Computed values

Compound	System	Theory	Remark	Result
C replacing O, plus added H, near the interface of an amorphous HfO2 layer on amorphous In3GaZn2O8	0.5 Å from interface 1 on the amorphous In3GaZn2O8 side	DFT-HSE06	one site in one model; one charge is only metastable; the glass itself may hold the carrier; the passivant doesn't stay bonded at the defect; includes a wider rearrangement of the stack; this method missed its lab check	(+5/+4) charge transition level above the a-In3GaZn2O8 VBM 2.66 eV; (+3/-1) charge transition level above the a-In3GaZn2O8 VBM 2.46 eV
missing O atom with N added, near the boundary of amorphous Al2O3 on amorphous In3GaZn2O8	6.7 Å from interface 2 on the amorphous In3GaZn2O8 side	TASK	one site in one model; a metastable level in HSE06; the glass itself may hold the carrier; the defect moves or rebonds away from this site; includes a wider rearrangement of the stack; an unsure charge correction; the same calculation in HSE06 missed its lab check	(+4/+3) charge transition level above the a-In3GaZn2O8 VBM 0.96 eV